Compound; Symmetry; Theory; Remark; Enthalpy of mixing ΔH_mix from the Fm-3m end members Rb2WCl6 and K2WCl6 [meV atom⁻¹]
KRbWCl6; F-43m; LDA; doubtful: the cell and its end members may not have kept one structure; 0.897